monoclinic Cr<sub>5</sub>Te<sub>2</sub>Se<sub>6</sub> [#12] by DFT-r2SCAN → closest Cr–Se contact distance 2.52 Å, closest Cr–Te contact distance 2.64 Å
La3AgN [Cmcm] by r²SCAN+rVV10 → closest La–N contact distance 2.55 Å, closest La–Ag contact distance 3.21 Å
La4AgSiN [Cmcm] by DFT-r2SCAN → closest La–N contact distance 2.54 Å, closest La–Ag contact distance 2.89 Å, closest La–Si contact distance 3.04 Å
La2MgAu4Ga3 [P-4m2] by DFT-r2SCAN → closest Au–Ga contact distance 2.52 Å, closest Mg–Au contact distance 2.66 Å, closest La–Ga contact distance 3.38 Å
Ni14RuCu [Amm2] by DFT-r2SCAN → Ni–Ni nearest-neighbor distance 2.46 Å, closest Ni–Cu contact distance 2.47 Å, closest Ni–Ru contact distance 2.48 Å
hexagonal Zr<sub>2</sub>Se [#194] by DFT-r2SCAN → closest Zr–Se contact distance 2.78 Å
C13H11ClN2O2 [P-1] by r²SCAN+rVV10 → closest H–N contact distance 1.02 Å, closest C–H contact distance 1.08 Å, closest C–O contact distance 1.24 Å, C–C nearest-neighbor distance 1.36 Å, closest C–Cl contact distance 1.74 Å
Na2UI6 [R-3] by r²SCAN+rVV10 → closest U–I contact distance 3.02 Å, closest Na–I contact distance 3.17 Å
Cs2KVBr6 [Fm-3m] by r²SCAN+U+rVV10 → closest V–Br contact distance 2.54 Å, closest K–Br contact distance 3.05 Å, closest Cs–Br contact distance 3.97 Å
cubic La<sub>2</sub>AgSn [#225] by DFT-r2SCAN → closest La–Ag contact distance 3.38 Å, closest La–Sn contact distance 3.38 Å
monoclinic Ag<sub>3</sub>ZrBr<sub>7</sub> [#8] by r²SCAN+rVV10 → closest Zr–Br contact distance 2.51 Å, closest Ag–Br contact distance 2.61 Å
rhombohedral Li<sub>2</sub>MnSnCl<sub>6</sub> [#146] by r²SCAN+U → closest Li–Cl contact distance 2.46 Å, closest Mn–Cl contact distance 2.55 Å, closest Sn–Cl contact distance 2.81 Å
monoclinic Mn<sub>3</sub>Pd<sub>7</sub> [#12] by DFT-r2SCAN → closest Mn–Pd contact distance 2.68 Å
orthorhombic Rb<sub>3</sub>ScAs<sub>2</sub> [#72] by r²SCAN+rVV10 → closest Sc–As contact distance 2.68 Å, closest Rb–As contact distance 3.44 Å
cubic Sr<sub>2</sub>CaRhO<sub>6</sub> [#225] by DFT-r2SCAN → closest Rh–O contact distance 1.90 Å, closest Ca–O contact distance 2.20 Å, closest Sr–O contact distance 2.90 Å
orthorhombic RbTlMgF<sub>6</sub> [#74] by DFT-r2SCAN → closest Mg–F contact distance 1.89 Å, closest Tl–F contact distance 2.15 Å, closest Rb–F contact distance 2.92 Å
rhombohedral LiCr<sub>3</sub>Cl<sub>8</sub> [#166] by r²SCAN+U+rVV10 → closest Cr–Cl contact distance 2.41 Å, closest Li–Cl contact distance 2.52 Å
orthorhombic manganese diboride [#71] by DFT-r2SCAN → B–B nearest-neighbor distance 1.78 Å, closest Mn–B contact distance 2.04 Å
triclinic C<sub>16</sub>H<sub>12</sub>FIO<sub>3</sub>S [#2] by r²SCAN+rVV10 → closest C–H contact distance 1.08 Å, closest C–F contact distance 1.34 Å, closest C–O contact distance 1.36 Å, C–C nearest-neighbor distance 1.37 Å, closest O–S contact distance 1.44 Å, closest C–I contact distance 2.11 Å
orthorhombic ScFe<sub>2</sub>BC [#63] by DFT-r2SCAN → closest Fe–C contact distance 1.80 Å, closest Fe–B contact distance 2.14 Å, closest Sc–C contact distance 2.34 Å
Sm-type gadolinium by DFT-r2SCAN → Gd–Gd nearest-neighbor distance 3.61 Å
rhombohedral LaPdPt<sub>2</sub> [#166] by DFT-r2SCAN → Pt–Pt nearest-neighbor distance 2.70 Å, closest Pd–Pt contact distance 2.75 Å, closest La–Pt contact distance 3.09 Å, closest La–Pd contact distance 3.14 Å
monoclinic Cs<sub>2</sub>CuH<sub>4</sub>F<sub>10</sub> [#14] by DFT-r2SCAN → closest H–F contact distance 0.96 Å, closest Cu–F contact distance 1.75 Å, closest Cs–F contact distance 3.05 Å
monoclinic TlV<sub>4</sub>O<sub>8</sub> [#8] by r²SCAN+U → closest V–O contact distance 1.81 Å, closest Tl–O contact distance 2.92 Å
orthorhombic Ta<sub>3</sub>GaC [#63] by DFT-r2SCAN → closest Ta–C contact distance 2.16 Å, closest Ta–Ga contact distance 2.64 Å
orthorhombic Li<sub>2</sub>Sn [#63] by DFT-r2SCAN → Li–Li nearest-neighbor distance 2.91 Å, closest Li–Sn contact distance 2.93 Å
tetragonal Ni<sub>2</sub>CuGa<sub>2</sub> [#127] by DFT-r2SCAN → closest Ni–Ga contact distance 2.37 Å, closest Cu–Ga contact distance 2.57 Å
orthorhombic Y<sub>6</sub>SbP<sub>4</sub> [#63] by DFT-r2SCAN → closest Y–P contact distance 2.71 Å, closest Y–Sb contact distance 3.06 Å
rhombohedral Hf<sub>3</sub>NbFe<sub>8</sub> [#160] by DFT-r2SCAN → Fe–Fe nearest-neighbor distance 2.46 Å, closest Hf–Fe contact distance 2.87 Å, closest Nb–Fe contact distance 2.89 Å
tetragonal Cu<sub>2</sub>PdSi [#119] by DFT-r2SCAN → Cu–Cu nearest-neighbor distance 2.60 Å, closest Cu–Pd contact distance 2.60 Å, closest Cu–Si contact distance 2.60 Å
monoclinic ScZrC [#14] by DFT-r2SCAN → closest Zr–C contact distance 2.27 Å, closest Sc–C contact distance 2.31 Å
orthorhombic La<sub>3</sub>Mg<sub>2</sub>Pt<sub>2</sub>AuIn [#38] by DFT-r2SCAN → closest Mg–Au contact distance 2.77 Å, closest Au–In contact distance 2.89 Å, closest Mg–Pt contact distance 2.97 Å, closest La–Pt contact distance 3.11 Å